Simulation summary

According to DD-r²SCANH, tetragonal Ba2 Ca1 Sr1 Te4 [I4/mmm] has a calculated bandgap of 2.9 eV.

According to optPBE-vdW, trigonal Al1 Ge1 O3 [P-31m] (at 10 GPa) has a calculated bandgap of 3.8 eV.